First-principles data

We ran r²SCAN+U on Mg2CrWO6 in P1 and found that its electron effective mass along a direction 20° from [01−1] is 1.5 m_0, its electron effective mass along a direction 22° from [1−1−1] is 8.1 m_0 and its electron effective mass at 22° from the normal to the bc plane is 12 m_0.
When MnTiVSe4 in No. 8 is calculated with DFT-r2SCAN, the electron m* (∥ b) is 0.55 m_0, the electron effective mass along a direction 29° from [101] is 2.4 m_0 and the electron effective mass along a direction 14° from [10−1] is 25 m_0.
We ran DFT-r2SCAN on NaLi2TiF8 in P2/m and found that its electron effective mass along a direction 8° from [101] is 4.5 m_0 and its electron effective mass along a direction 8° from [10−1] is 42 m_0.
We ran r²SCAN+rVV10 on C15H8OCl4 in No. 1 and found that its electron effective mass at 11° from the b axis is 3.4 m_0, its electron effective mass along a direction 17° from [111] is 7.3 m_0 and its electron m* at 24° relative to the a axis is 9.0 m_0.